compound	space group	method	reflectance at a wavelength of 450 nm [%]	reflectance at a wavelength of 550 nm [%]	reflectance at a wavelength of 633 nm [%]	reflectance at a wavelength of 650 nm [%]
Sc₂Fe₃Cu	P6₃/mmc, No. 194	r²SCAN	53	52	56	56
CaLaInSn	Pmmm, No. 47	r²SCAN	49	55	56	56
Fr₂NaHgF₆	Fm3̄m, No. 225	r²SCAN	18	12	8	9
AuF	P2₁/m, No. 11	r2SCAN+rVV10	32	35	35	35
TaNb₂Si₆	C222, No. 21	r²SCAN	53	52	47	47
LaPt₄Zn	P6̄m2, No. 187	r²SCAN	48	57	57	58
VMnNi₆	P4/mmm, No. 123	r²SCAN	69	68	69	68
Hf6WZn5	Cmmm	r²SCAN	52	53	53	53
LaAg₂Zn₃	Cmcm, No. 63	r²SCAN	57	66	64	63
PdPt₄B	C2/c, No. 15	r²SCAN	54	63	67	68
Ba₇Bi₂AsO₂	I4/mmm, No. 139	r2SCAN+rVV10	33	33	29	28
WRh₂Pt	Amm2, No. 38	r²SCAN	66	61	62	62
Cu₂Au₈In	C2/m, No. 12	r²SCAN	51	62	78	81
Sr₂CaMg₉	R3̄m, No. 166	r²SCAN	71	69	72	73
MgHf₂Zr₆	P6̄m2, No. 187	r²SCAN	54	55	58	60
Ba₂Pt₅Ga₄	Fmmm, No. 69	r²SCAN	44	56	60	60
ordered SrIn₀.₇₅Ga₀.₂₅	Pmm2, No. 25	r²SCAN	53	54	57	58
Mg3InTe4	I-42m	r2SCAN+rVV10	26	24	21	21
TaGa₂Al	I4/mmm, No. 139	r²SCAN	56	49	52	53
V₄Mo₂Ru₃	P3̄m1, No. 164	r²SCAN	63	62	65	65
Pd₃Cu₂Zn	P3̄m1, No. 164	r²SCAN	55	62	65	65
Ca2Pd6P	R-3m	r²SCAN	44	45	45	47
Fe3Pt	I4/mmm	r²SCAN	58	59	63	62
Y₅RhS₄	I4/mmm, No. 139	r²SCAN	40	29	43	45
Pt₃CuAu₂	P3̄m1, No. 164	r²SCAN	60	65	68	68
La₃Mg₂Ag	Cmmm, No. 65	r²SCAN	54	56	60	62
La₃Mg₇Pt₄	C2/m, No. 12	r²SCAN	50	59	64	65
YAg₅Zn₂	Immm, No. 71	r²SCAN	57	72	77	78
α-ThSi2-type LaGe₂	-	r²SCAN	50	56	55	56
Mg₂Rh₅B₂Sb	P4/mbm, No. 127	r²SCAN	48	49	50	49
Pd₆In₂P	P6̄2m, No. 189	r²SCAN	53	62	59	57
ZrPd₁₄Ag	P4/mmm, No. 123	r²SCAN	60	62	67	68